With r2SCAN, we obtain for interstitial H in amorphous In-Ga-Zn oxide (In:Ga:Zn = 5:1:3) (charge +1, as a hydroxyl whose O is bonded to Ga at 1.92 Å, Zn at 2.04 Å, In at 2.47 Å, with the next O 1.67 Å from H) (remark: a learned potential made the glass; this method's wavenumbers just missed their lab check) a ν_O-H (harmonic) of 2964 cm-1, a R_O-H of 1.002 Å and a H Bader charge of 0.60 e.
With binary-encounter-Bethe (BEB) theory on Hartree-Fock orbitals with an ωB97M-V threshold, we obtain for gaseous Co(NMe2)2 (name: bis(dimethylamido)cobalt) (remark: not checked against measurements; its ionization threshold is unsure; Hartree-Fock's electronic state may differ from DFT's) a Maxwellian-averaged ionization rate coefficient at an electron temperature of 2 eV of 7.6e-16 m³/s, a Maxwellian-averaged ionization rate coefficient at an electron temperature of 3 eV of 4.6e-15 m³/s, a Maxwellian-averaged ionization rate coefficient at an electron temperature of 5 eV of 2.6e-14 m³/s and a Maxwellian-averaged ionization rate coefficient at an electron temperature of 10 eV of 1.3e-13 m³/s.
With r2SCAN ΔSCF on r2SCAN+rVV10 geometries, we obtain for a Cl atom (bonded to Hf; one of 2 alike) of intact adsorbed HfCl4 on Mo(110)-(2×1) with 0.5 ML of O in threefold hollow sites (coverage = 0.89/nm2) (remark: its lab check passed, but had no case like this; at best metastable, as a reacted form is lower) a Cl 2p3/2 core-electron binding energy (CEBE) from EF on a scale anchored to one measured line of 198.61 eV.
Calculations on the reaction Hf* + 4 Cl* + Htfac(g) → Hf vacancy + HfCl3(tfac)(g) + HCl(g) (tfac = trifluoroacetylacetonate) at a top Hf atom (originally bonded to 4 O and 3 Cl) on chlorinated monoclinic HfO2(-111), with 9.2 Cl per nm² (1.31 nm² cell) with ωB97M-V//r2SCAN+rVV10 (remark: r2SCAN+rVV10 missed its lab check on which materials etch; includes the strain of a crowded layer; may include a rearrangement of the surface) yield a ΔE_overall per atom removed of 1.38 eV.
With RPBE//rev-vdW-DF2, we obtain for CH2* on Ir(111) (remark: the same calculation in rev-vdW-DF2 missed its lab check; some starts fell apart, so it may be short-lived) a formation energy relative to CH4(g) and H2(g) of 1.12 eV.
Calculations on the etch step *Ti + *OH + HF(g) + NH3(g) → *Ti-F + H2O(g) + NH3(g) (HF turning OH into H2O, with NH3 as the proton's relay) on hydroxylated (001) surface of anatase TiO2 with 4.7 terminal OH per nm² (1.28 nm² surface cell) with r2SCAN+rVV10 yield a change in zero-point energy from the separated reactants to the separated products of 0.01 eV.
Calculations on an ordered monolayer of the alcohol C4H10O (R-OH → RO* + ½ H2, R = butyl) on unmodified copper (111) with optB88-vdW on rev-vdW-DF2 geometries (remark: this kind of calculation missed its lab check) yield a molecular areal density of lowest energy per molecule (candidates 3.64, 4.55 and 5.21) of 3.64 molecules/nm².
With RPBE on r2SCAN+rVV10 geometries, we obtain for one Ti adatom on freestanding perfect 1H-MoS2 monolayer with the in-plane lattice expanded by 6% biaxially (remark: not checked against measurements; may not be converged; the highest hop lies on one face, not in the crossing) an activation energy for penetration of the sheet from its lowest-energy site of 1.50 eV.